Calculated properties

| Crystal | Symmetry | System | Method | Remark | Result |
|---|---|---|---|---|---|
| Ti2Pt2GeSi | R3m | - | PET-OMAD-S (machine-learned potential) | without LO-TO splitting | highest optical phonon frequency at Γ 332 1/cm |
| tetragonal strontium aluminum niobate | P4/mmm | - | OFR2 | doubtful: it includes the strain energy of another functional's geometry | formation energy from the elements -3.1 eV/atom |
| B19 AuTi martensite | - | - | HSE06 | without LO-TO splitting | highest optical phonon frequency at Γ 227 1/cm |
| cubic Ca6Se8Zr | Fm-3m | - | r2SCAN+D3(BJ)-ATM | doubtful: it includes the strain energy of another functional's geometry | formation energy from the elements -2.2 eV/atom |
| Ag2CuAl | P4mm | - | r2SCAN | - | formation energy from the elements -0.1 eV/atom |
| RuSe2 | Pa-3 | - | PBEsol | - | incompressibility 161 GPa |
| WC-type molybdenum mononitride | P-6m2 | under +1.2% shear between [11-20] and [0001] | r2SCAN | - | average DOS within approximately ±0.2 eV of the Fermi level 0.535 states/eV per atom; mean magnitude of the group velocity on the Fermi surface 6.400 10⁵ m/s; strain energy per atom 0.508 meV atom⁻¹; tangential stress 1.396 GPa |
| tetragonal Cd2MgN4W | I-42m | cell parameters taken from MgZn2WN4 | GW (G0W0 from r2SCAN) | - | theoretical band gap Eg 2.9 eV |
| cubic Mg2NiPd | Fm-3m | - | revTPSS | - | volume per atom 15 Å³ per atom |
| HfMoZn4 | F-43m | - | r2SCAN | - | electron-phonon coupling parameter 0.234; conduction-electron mean free path at room temperature 6.375 nm |
| monoclinic ordered Hf0.5Zr0.5STe | Cm | (100) in-plane biaxial strain of +1% | HISS | - | theoretical band gap Eg 0.7 eV |
| rhombohedral ordered AlP0.6As0.4 | R3m | - | PBEsol | without LO-TO splitting | highest optical phonon frequency at Γ 459 1/cm |